- TiV<sub>2</sub>C<sub>2</sub> (Immm, no. 71): HSE06 formation energy from the elements -0.81 eV/atom
- CsBaAs (P-62m, no. 189): r2SCAN formation energy from the elements -0.73 eV/atom